crystal & system & method & remark & N$_{contacts}$/A for Sc(film)–Ta(electrode) [per nm²] & min. contact length (film Sc to electrode Ta) [Å] & mean contact distance d(Sc_film–Ta_electrode) [Å] \\
\hline
shorted parallel-plate capacitor made of (0001)-oriented WZ Ga$_{0.67}$Sc$_{0.33}$N and (111)-oriented, tantalum-terminated TaC electrodes & 8 cation planes thick, ordered alloy with zigzag chains of the rarer cation, rock-salt TaC strained to fit the film, abrupt single-domain model, at the interface that the polarization points toward & r²SCAN+rVV10 & not checked against measurements & 10.6 & 3.12 & 3.14 \\